Calculations on trigonal AgNi₈CuSn₂ (P3m1) with RPA@r2SCAN yield a formation enthalpy of 0.00 eV per atom.
With DFT-HSE06, we obtain for cubic Zn₇Al (Fm-3m) a formation enthalpy of 0.04 eV per atom.
Calculations on rhombohedral Sc₄NiPt₂Au (R-3m) with DFT-r2SCAN yield a formation enthalpy of -1.01 eV per atom.
Calculations on tetragonal Co₃Ir₄ (I4/mmm) with DFT-PBEsol (remark: doubtful) yield a formation enthalpy of 0.05 eV per atom.
Calculations on tetragonal LaAs₂O₄I (P4/mmm) with DFT-PBEsol yield a formation enthalpy of -1.71 eV per atom.
With RPA@r2SCAN, we obtain for ScSH (P-6m2) (remark: doubtful: it includes the strain energy of another functional's geometry) a formation enthalpy of -1.59 eV per atom.
With DFT-HSE06, we obtain for hexagonal Hf₃Ti₃CoSb₂ (P-62m) a formation enthalpy of -0.41 eV per atom.
With PET-OMAD-S+D3(BJ) (machine-learned potential), we obtain for rhombohedral In₃GaAl₃Sb₇ (R3m) a formation enthalpy of 0.00 eV per atom.
Calculations on tetragonal Mg₅Sc₃ (I4/mmm) with LAK (remark: doubtful: it includes the strain energy of another functional's geometry) yield a formation enthalpy of -0.05 eV per atom.
With BEEF-vdW, we obtain for Ca4Hf3RuO12 (P4/mmm) (remark: doubtful: it includes the strain energy of another functional's geometry) a formation enthalpy of -2.92 eV per atom.
With rev-vdW-DF2, we obtain for trigonal In₅SbSe₉ (P31m) a formation enthalpy of -0.46 eV per atom.
With DFT-PBEsol, we obtain for La2As (I4/mmm) a formation enthalpy of -1.02 eV per atom.
With vdW-DF-cx, we obtain for tetragonal copper gallium ditelluride (I4/mcm) a formation enthalpy of 0.18 eV per atom. Measurements on CuGaTe2 (I-42d) find a formation enthalpy of -168.2 kJ/mol.
Calculations on monoclinic Ca₂CoO₃ (C2/m) with DFT (LDA) (remark: not the ground state; doubtful: it includes the strain energy of another functional's geometry) yield a formation enthalpy of -2.39 eV per atom.
With r2SCAN-L, we obtain for SrRh6Sn3Bi (P-6m2) (remark: doubtful: it includes the strain energy of another functional's geometry) a formation enthalpy of -0.38 eV per atom.
With LAK, we obtain for trigonal SnTi₃C₂Se₂ (P3m1) (remark: doubtful: it includes the strain energy of another functional's geometry) a formation enthalpy of -0.60 eV per atom.
With WC, we obtain for tetragonal IrCoPb₂ (P4/mmm) a formation enthalpy of 0.56 eV per atom.
Calculations on monoclinic K₂CAs₂ (C2/m) with DFT-r2SCAN yield a formation enthalpy of -0.13 eV per atom.
With r2SCAN+rVV10, we obtain for monoclinic Co₂Pt₅Ni₅ (C2/m) (remark: doubtful: it includes the strain energy of another functional's geometry) a formation enthalpy of -0.11 eV per atom.
With SevenNet-0+D3(BJ) (machine-learned potential), we obtain for H4GeNI3 (R3) (remark: doubtful: it relaxed to a cell whose proportions differ from the given one's by over 8%) a formation enthalpy of -0.62 eV per atom.
With MS2, we obtain for MgSc4Ir2 (R-3m) (remark: doubtful: it includes the strain energy of another functional's geometry) a formation enthalpy of -0.58 eV per atom.
With r2SCAN+D3(BJ), we obtain for monoclinic C₄H₇N₃Se₂ (P2₁/c) a formation enthalpy of 0.03 eV per atom.
With DFT-r2SCAN, we obtain for BaIn4As2 (C2/m) a formation enthalpy of -0.39 eV per atom.
With PET-OMat-S (machine-learned potential), we obtain for orthorhombic Hf₄Ni (Ibam) a formation enthalpy of -0.13 eV per atom.